Computed values

Crystal & Symmetry & Functional & Result \\
\hline
lanthanum oxide La2O & #123 & r2SCAN meta-GGA & electrons per atom (filled shells, La 5d) 2.0; band centre from the Fermi level (filled shells, La 5d) -1.47 eV; electrons per atom (filled shells, La 4f) 0.2; band centre from the Fermi level (filled shells, La 4f) -2.05 eV; electrons per atom (filled shells, O 2p) 4.7; band centre from the Fermi level (filled shells, O 2p) -4.85 eV \\
C2H8AgAsF6N2 & #62 & r2SCAN+rVV10 & electrons per atom (filled shells, F 2p) 5.4; band centre from the valence band top (filled shells, F 2p) -5.38 eV \\
Ba2SrWO6 & P21/c & r2SCAN meta-GGA & electrons per atom (filled shells, Ba 5p) 5.9; band centre from the valence band top (filled shells, Ba 5p) -10.70 eV; electrons per atom (filled shells, W 5d) 3.0; band centre from the valence band top (filled shells, W 5d) -3.68 eV; electrons per atom (filled shells, O 2p) 5.1; band centre from the valence band top (filled shells, O 2p) -1.66 eV \\
Y-Co-Cu compound Y3Co2Cu & #123 & r2SCAN meta-GGA & electrons per atom (filled shells, Y 4d) 2.3; band centre from the Fermi level (filled shells, Y 4d) -1.80 eV; electrons per atom (filled shells, Co 3d) 7.8; band centre from the Fermi level (filled shells, Co 3d) -1.75 eV; electrons per atom (filled shells, Cu 3d) 9.7; band centre from the Fermi level (filled shells, Cu 3d) -3.11 eV \\
LaAg3Zn & I4mm & r2SCAN meta-GGA & electrons per atom (filled shells, Zn 3d) 10; band centre from the Fermi level (filled shells, Zn 3d) -7.55 eV \\
KVO(PO4) & P212121 & r2SCAN+U & electrons per atom (filled shells, O 2p) 4.9; band centre from the valence band top (filled shells, O 2p) -3.96 eV \\
scandium gallium sulfide Sc2GaS4 & #227 & r2SCAN meta-GGA & electrons per atom (filled shells, Sc 3d) 1.7; electrons per atom (filled shells, Ga 4s) 1.1; band centre from the Fermi level (filled shells, Ga 4s) -9.13 eV; electrons per atom (filled shells, Ga 4p) 1.6; electrons per atom (filled shells, S 3p) 4.7; band centre from the Fermi level (filled shells, S 3p) -4.59 eV \\
TlHgInI2 & P21/m & r2SCAN+rVV10 & electrons per atom (filled shells, Tl 6s) 1.9; band centre from the valence band top (filled shells, Tl 6s) -4.68 eV; electrons per atom (filled shells, Tl 6p) 1.2; electrons per atom (filled shells, Hg 5d) 10; band centre from the valence band top (filled shells, Hg 5d) -6.08 eV; electrons per atom (filled shells, In 5s) 1.9 \\